Simulation summary

| formula | system | method | remark | Ga-Cl distance in the product between the atoms that were meant to bond [Å] |
|---|---|---|---|---|
| GaN(0001), with OH on three in four of the top Ga atoms and H2O on the rest | etch step *Ga + *OH + HCl(g) → *Ga-Cl + H2O(g) (HCl turning OH into H2O), 1.05 nm² cell | r²SCAN+rVV10 | other bonds change too; the polar slab has an unscreened field; the surface is metastable, as it has a lower form | 3.83 |